- ordered Sc0.25In0.25Al0.5N (space group P-4m2), at 15 GPa: vdW-DF-cx calculated minimum direct band gap 2.538 eV
- Y3Au2Ge (space group P4/mmm): DFT (r2SCAN) electronic DOS in a window of about ±0.2 eV centered on the Fermi energy 0.590 states/eV per atom, Drude plasma energy ħω_p averaged over directions 4.432 eV, in-plane Drude plasma frequency 4.753 eV, c-axis unscreened plasma energy 3.707 eV, orientationally averaged ρλ figure of merit 15.29 10⁻¹⁶ Ω m², ab-plane ρ × λ 12.99 10⁻¹⁶ Ω m²
- Ag2Cu3Zn (space group P4/mmm): HISS+SOC calculated VBM–CBM gap 0.00 eV
- F7 Nb1 Sr1 (space group P2_1/m): r2SCAN+D3(BJ)-ATM hole eff. mass (directional harmonic avg.) 4.063 m_e, highest Γ-point phonon frequency of the simulation cell 648.6 cm^-1
- Al1 Br6 Lu1 (space group C2): HSE06+D3 Br–neighbour distance averaged over the 2 closest atoms 2.630 angstrom
- C1 Y2 Zn1 (space group P6_3/mmc): hybrid DFT (HSE06) (remark: doubtful: it relaxed to a cell whose proportions differ from the given one's by over 8%) calculated VBM–CBM gap 0.00 eV
- Zr2PtPdSi2 (space group P-6m2): DFT-PBEsol volume per atom 16.6 Å^3/atom
- LiAgAl2Se4 (space group I-42m), +3.6% shear strain between [110] and [001]: WC calculated VBM–CBM gap 1.42 eV
- ordered ZrVSn0.25Ge0.75 (space group I4mm): PET-MAD-S 1.6 (machine-learned potential) S-wave velocity of the polycrystalline material 2.559 km s⁻¹, Debye temperature derived from elastic moduli 328.4 K
- Mg1 O1 Y3 (space group Pm-3m): hybrid DFT (HSE06) (remark: without LO-TO splitting) highest phonon wavenumber at q = 0 (without LO–TO splitting) 352 cm^-1
- GeSb2S2Te2 (space group R3m): r2SCAN+rVV10 heat of formation -0.18 eV/atom
- Cs2 Pd1 S2 (space group Immm): PBEsol+DMFT calculated VBM–CBM gap 1.48 eV